According to HSE06 hybrid DFT, the (10-11) surface plane of hexagonal barium silver phosphide (BaAgP) in P63/mmc, No. 194 (terminated by half a layer of Ba, with Ag beneath, from the bulk band edges) has an ionization potential of 2.33 eV.
At the r2SCAN meta-GGA level, the neutral iodine vacancy in cubic Li4Al3Ge3O12I in P-43n, No. 218 (I-rich) shows a unrelaxed formation energy of 3.86 eV.